DFT-r2SCAN run on interstitial H at the L1_2 Al₃Sc Σ5 (310)[001] symmetric tilt grain boundary, GB solute coverage = 1.89 atoms nm⁻² finished: minimum H-Al distance = 1.87 Å, minimum H-Sc distance = 2.03 Å, Δδn (normal expansion, relative to clean GB) = 0.05 Å
rev-vdW-DF2 run on cyclo[CH(SiCl₃)CHCHCHCH] on Si-terminated tetragonal MoSi₂(112) (remark: this method missed its lab check) finished: energy of adsorption (negative = exothermic) = -1.91 eV, formation energy (gas-phase reference states: HCl, SiH₄, CH₄, H₂) = 1.53 eV
rev-vdW-DF2 run on dissociation of Al(CH₃CH(CH₂)CH₃)3F* into Al(CH₃CH(CH₂)CH₃)2F* and CH₃CH(CH₂)CH₃* on Al/Rh-terminated RhAl(110) finished: Al–C distance in the transition state, breaking bond = 2.65 Å, rigid-slab imaginary frequency at the first-order saddle point, given as a positive number = 66 cm^-1, net Bader charge on the adsorbate in the activated complex = -0.65 e, zero-point energy contribution to the forward activation barrier = 0.03 eV
r2SCAN ΔSCF on r2SCAN+rVV10 geometries run on dehydrated a-SiO₂ (strained, exposed Si sites, 1.4 free OH nm⁻²), surface Si atom (bonded to 3 O, and to Cl of the adsorbate; 1.5 Å below the adsorbate-free surface's top heavy atom) beside reacted ZrCl4 (split into Cl3Zr (on O) and Cl (on Si)), adsorbed at a surface density of 0.69 × 10¹⁴ per cm² (remark: its lab check passed, but had no case like this; one small patch, and a learned potential made the glass; the surface is metastable, as it has a lower form; other products may be lower) finished: EB(Si 2p3/2) (adsorbate-free surface E_vac = 0, calibrated to one experimental line) = 109.17 eV, EB(Si 2p3/2) − EB(substrate Si 2p3/2) = 0.36 eV, Si 2p3/2 BE shift from the substrate line (initial-state part only) = 0.48 eV, final-state contribution to the Si 2p3/2 core-level shift relative to the substrate peak = -0.12 eV
DFT-r2SCAN run on α-Al2O3 (space group R-3c), Ca on Al's site, net spin 2 μB at charge +1 and 1 μB at charge 0 (remark: from an extrapolated curve; such barriers missed their lab check, and real ones can be far lower) finished: classical barrier to hole trapping by the defect in charge state 0, from configuration-coordinate curves = 0.10 eV, non-radiative hole-capture barrier by Marcus theory, starting from charge state 0 = 0.11 eV
a mean-field microkinetic model on rev-vdW-DF2 (worse than guessing on published processes) run on Rh(hfac)(CO)₂/HI/H₂ thermal ALD process for Rh on Rh(111), doses: 10 Pa for 2 s then 100 Pa for 10 s then 100 Pa for 10 s, with 5 s purges, hfac: hexafluoroacetylacetonate (remark: this model missed its lab check; the model has no sink for the precursor's carbon, so any that stays limits growth; no growth of Rh, with solid C favoured; that may be false, as this functional puts deposition too far uphill) finished: net GPC (Rh, 100 °C) = 0.020 atoms/nm²
HSE06 on r2SCAN geometries run on a-InGaZnO₄ obtained at a quenching rate of 270 K ps⁻¹, O atom (neighbours Zn at 1.88 Å (which has 3 O), In at 2.04 Å (3 O), In at 2.08 Å (5 O); 2.81 Å from the defect) at an O vacancy holding one H (charge 0; as H on metal; the missing O was bonded to 1 In, 1 Ga and 2 Zn; nearest metals Ga at 1.9 Å, Zn at 2.4 Å, Zn at 2.5 Å, In at 2.9 Å and Ga at 3.4 Å) (remark: a learned potential made the glass; this form is never the stable one in HSE06) finished: s-like net spin within the atom's PAW radius = 0.004 electrons, np↑ − np↓ within the atomic PAW sphere = 0.048 electrons
LAK + defect scattering theory run on RhSi (space group Pnma), off-center N on the Rh site (remark: not checked against measurements; only the initial slope, as a whole at.% may add far less; may depend on the cell's size) finished: average residual resistivity per at.% over crystal directions, dilute limit = 225 μΩ cm per at.%
transition-state theory with Eckart tunneling on ωB97M-V//ωB97X-D3(BJ) run on Rh(CH₂CHCH₂)(CO)₂ + HI → RhH(CH₂CHCH₂)I(CO)₂ (gas phase, oxidative addition) (remark: this method missed its lab check on rates; part of the path wasn't followed, so the barrier may be higher; overstated, as the saddle lies below the reactants; may be far slower at low pressure) finished: log₁₀ of the rate coefficient in cm³ molecule⁻¹ s⁻¹ at 100 °C in the high-pressure limit = -14.4, log₁₀ of the rate coefficient in cm³ molecule⁻¹ s⁻¹ at 200 °C in the high-pressure limit = -14.3, log₁₀ of the rate coefficient in cm³ molecule⁻¹ s⁻¹ at 300 °C in the high-pressure limit = -14.1, log₁₀ of the rate coefficient in cm³ molecule⁻¹ s⁻¹ at 400 °C in the high-pressure limit = -14.0
DFT-HSE06 run on Ga_Hf near the a-HfO₂/a-InGaZn₄O₇ interface, 3.8 Å from interface 1 in a-HfO₂, coordinated by 7 O (remark: one site in one model; includes a wider rearrangement of the stack; its depth differs with its charge; this method missed its lab check; includes rebonding) finished: ΔQ = (Σ mi ΔR_i²)^½ between charge states +1 and -1 = 11.4 amu^½ Å
r2SCAN + T-matrix and Boltzmann transport run on zinc blende AsGa (space group F4̄3m), Se incorporated on the As sublattice (SeAs), N_defect = 1e20 cm^-3, charge state +1, free-carrier scattering omitted (remark: this method missed its lab check on dopants that give free carriers; the defect's scattering is probably a little low) finished: phonon thermal conductivity kph at room temperature for a Casimir length of 20 nm = 6.68 W/m-K, phonon thermal conductivity kph at room temperature for a Casimir length of 100 nm = 14.9 W/m-K, phonon thermal conductivity kph at room temperature for a Casimir length of 1000 nm = 27.8 W/m-K
ωB97M-V//ωB97X-D3(BJ) run on gas-phase dissociative ionization e⁻ + AlMe2(tBu) → AlMe2 + tBu⁺ + 2 e⁻ (remark: not checked against measurements) finished: thermochemical threshold at 0 K = 9.65 eV
HISS run on interstitial H in amorphous Ga-Zn oxide (Ga:Zn = 1:5), 150-atom sample no. 6, Fermi level at the conduction band minimum, against ½H2 (remark: a learned potential made the glass; not checked against measurements) finished: most-stable-site formation energy (charge -1, only hydridic H counted at -1) = 0.33 eV
RPBE//r2SCAN+rVV10 run on clean Si(001)-2×1, reaction GeH4(g) → GeH3* + H* (dissociative adsorption) at facing atoms of two dimer rows (bare Si and bare Si), 2.36 nm² cell (remark: not checked against measurements; a state with two lone dangling bonds may have a lower, spin-polarized form) finished: ΔE_rxn from the separated reactants to the product = -1.38 eV
transition-state theory on CCSD(T)//PBE0-D3(BJ) run on the gas-phase reaction AlH2Et → AlH + C2H6 (remark: not checked against measurements) finished: log10 of the high-pressure-limit rate constant in s⁻¹ at 200 °C = -14.8, log10 of the high-pressure-limit rate constant in s⁻¹ at 300 °C = -10.0, log10 of the high-pressure-limit rate constant in s⁻¹ at 400 °C = -6.6
HSE06-D3(BJ)//r2SCAN+rVV10 run on glassy HfF₄, reaction Hf(py)* + 4 F* → Hf vacancy + HfF4(py)(g) (py = pyridine) at a top Hf atom (originally bonded to 6 F), lateral cell area of 1.39 nm² (remark: not checked against measurements; one site of one small amorphous model) finished: E_des(etch product) = 3.37 eV
harmonic transition-state theory on optB88-vdW//rev-vdW-DF2 run on elementary step Al(CH₃)₃Cl* + * → Al(CH₃)₃* + Cl* on Ru(0001) (remark: the same calculation in rev-vdW-DF2 missed its lab check on barriers; a bond is so stretched that an adsorbate may be little more than its pieces; the barrier may be far too high, as the path may not begin at the reactant's lowest pose; further bonds break past the saddle) finished: 200 °C forward rate constant, log10(k/s⁻¹) = 0.1, 300 °C forward rate constant, log10(k/s⁻¹) = 2.6, 400 °C forward rate constant, log10(k/s⁻¹) = 4.5
r2SCAN on r2SCAN+rVV10 geometries run on bare monoclinic HfO2(-111), F atom (bonded to 3 Hf of the surface) of reacted ClF3 (split into ClF (on O) and 2 × F (on Hf)), coverage 0.76 per nm² (remark: other products may be lower) finished: atoms-in-molecules (AIM) charge on F in the ground state = -0.80 e, final-state Bader charge of F, including the core-hole charge = -0.05 e, Bader electrons gained by the adsorbate upon core-hole creation (overestimates the charge transfer) = 0.19
HSE06 on r2SCAN geometries run on amorphous In-Ga-Zn oxide (In:Ga:Zn = 10:1:1), O atom (bonded to 3 In at 2.10 to 2.12 Å), defect-free, quenched sample 4 (remark: such values missed their lab check; a learned potential made the glass) finished: C_Q(¹⁷O) = 5.18 MHz
r2SCAN on r2SCAN+rVV10 geometries run on a free-standing (101) film of 6 cation layers cut from rutile (P42/mnm) TiO2, at -2% biaxial strain, bare (remark: not checked against measurements) finished: E_surf (mean of both faces, relative to the equally strained crystal) = 1.26 J/m^2, vacuum-level difference ΔE_vac between the two sides (absolute value) = 0.00 eV
DFT-r2SCAN run on a-In-Zn-O (cation ratio In:Zn = 5:1), In atom (bonded to 6 O; 3.54 Å from the defect) at an O vacancy holding two H (charge 0; as two H on metals; the missing O was bonded to 4 In and 1 Zn; nearest metals Zn at 1.7 Å, In at 2.4 Å, In at 2.6 Å, In at 2.7 Å and In at 2.7 Å) (remark: not checked against measurements; a learned potential made the glass; with the core hole its sign may differ) finished: initial-state indium 1s core-electron binding energy minus its mean value in the film without defects = -0.50 eV, In 1s binding energy shift in the initial-state approximation, relative to the same atom without the defect = -0.10 eV
CCSD(T)//ωB97X-D3(BJ) run on gas-phase dissociative ionization e⁻ + dmamp → (CH3)2NCH2C(CH3)2 + O⁺ + 2 e⁻, parent molecule: 1-dimethylamino-2-methyl-2-propoxyl radical (remark: not checked against measurements) finished: thermochemical threshold at 0 K = 17.36 eV
LDA on r2SCAN geometries run on PtSi (space group Pnma), glide by [010] on the (101) slip plane, interplanar spacing at the slip plane 1.53 Å, lattice parameters b < a < c (remark: not checked against measurements) finished: unstable stacking fault energy γ_usf with in-plane relaxation also allowed = 681 mJ/m²
vdW-DF2 run on PCl₃ adsorbed on the clean Mo(110) surface, coverage 0.89 per nm², reacted: split into P (on Mo) and 3 × Cl (on Mo), 3 P-Cl bonds opened (remark: the same calculation in r2SCAN+rVV10 missed its lab check) finished: reactive chemisorption energy, gas-phase reference (negative = exothermic) = -6.98 eV